First-principles data

| crystal | space group | system | experimental value | method | result |
|---|---|---|---|---|---|
| rhombohedral BiZnPTe | R-3m | (0001) biaxial strain, ε = +0.5% | - | PET-OMat-S+D3(BJ) (machine-learned potential) | volume per atom 25.2 A^3/atom |
| monoclinic MgV5O12 | C2 | -2% axial strain in the [100] direction | - | GGA-PBEsol | DOS near E_F (about ±0.4 eV) 0.368 states/eV per atom; spin polarisation near the Fermi level 51.87 %; highest spin moment of any atom 1.382 μ_B; total energy per atom referenced to zero strain 1.455 meV per atom; σ (uniaxial, tension positive) -1.781 GPa |
| cubic Ba2GaTaO6 | Fm-3m | - | - | PET-MAD-S 1.6 (machine-learned potential) | volume per atom 13.1 A^3/atom |
| AgSb2F12 | P-1 | - | - | LDA | calculated band gap 0.00 eV |
| rhombohedral HgRhF6 | R-3 | - | - | r²SCAN+rVV10 | highest spin moment of any atom 0.640 μ_B |
| hexagonal NbC | P-6m2 | - | NbC (Fm-3m): shear modulus = 182 GPa, Young's modulus = 580 GPa; NbC (fcc, Fm-3m): Poisson's ratio = 0.21 | PET-MAD-S 1.6 (machine-learned potential) | G_Hill 80.54 GPa; VRH Young's modulus 216.1 GPa; total energy with respect to the NaCl-type structure 340.4 meV per atom; Hill-averaged Poisson ratio 0.342 |
| orthorhombic RhNiCuAl | Pmmm | - | - | optPBE-vdW | formation energy -0.46 eV per atom |
| tetragonal SiO2 | I4_1/amd | anatase polymorph as input | SiO2 (amorphous): electronic permittivity = 2.1; SiO2 (quartz): refractive index = 1.544 (at 589 nm, uniaxial crystal); SiO2 (quartz, P3121): size of the birefringence = 0.009 (amethyst quartz) | GGA-PBEsol | lowest optical phonon frequency at Γ (imaginary shown as negative) 336.9 1/cm; mean clamped-ion dielectric constant 3.275; directionally averaged long-wavelength refractive index 1.810; refractive index difference n_e − n_o 0.017 |